r²SCAN predicts that MgPd6Ag2 (P42/mnm) has a volume-normalised absorption cross-section of a small spherical particle in water over 400–700 nm of 21 μm²/μm³ and a volume-normalised absorption cross-section of a small spherical particle in water over 700–1350 nm of 4.7 μm²/μm³.
r²SCAN predicts that tetragonal Sc2VIr5B2 (P4/mbm, No. 127) has a volume-normalised absorption cross-section of a small spherical particle in water over 400–700 nm of 8.7 μm²/μm³ and a volume-normalised absorption cross-section of a small spherical particle in water over 700–1350 nm of 2.7 μm²/μm³.